First-principles data

With PBEsol, we obtain for In2AlPdRh2Zr3 (Amm2, orthorhombic) (biaxial ε_∥ = +2%, (001) plane) an electronic density of states near the Fermi level (within about 0.2 eV) of 0.547 states/eV per atom, an E_strain of 9.201 meV/atom and a mean biaxial stress (tension positive) of 3.930 GPa.
With LDA, we obtain for YRh2P2 (P4/nmm) (+2% uniaxial strain along [001]) an electronic density of states near the Fermi level (within about 0.2 eV) of 0.475 states/eV per atom.
With LAK, we obtain for NiLaO3 (Imma, orthorhombic) an electronic density of states near the Fermi level (within about 0.2 eV) of 0.285 states/eV per atom.
With r²SCAN, we obtain for Ni3Al3Co4 (P3m1, trigonal) an electronic density of states near the Fermi level (within about 0.2 eV) of 0.573 states/eV per atom, a DOS spin polarization near E_F of -43.89 % and a largest atomic spin magnetic moment of 2.001 μ_B.
Calculations on PtSnTiSe6 (P3m1, trigonal) (+1% uniaxial deformation along [1-100]) with rev-vdW-DF2 yield an electronic density of states near the Fermi level (within about 0.2 eV) of 0.258 states/eV per atom, an E_strain of 0.702 meV/atom and a uniaxial stress (tension positive) of 0.973 GPa.
Calculations on Pt2Pb3 (P-3m1) with r²SCAN yield an electronic density of states near the Fermi level (within about 0.2 eV) of 0.425 states/eV per atom.
Calculations on HfTi4SiN2 (P-6m2, hexagonal) with r²SCAN yield an electronic density of states near the Fermi level (within about 0.2 eV) of 0.609 states/eV per atom.
With AM05, we obtain for Cu3Ni3Hf2 (R32, rhombohedral) an electronic density of states near the Fermi level (within about 0.2 eV) of 0.442 states/eV per atom.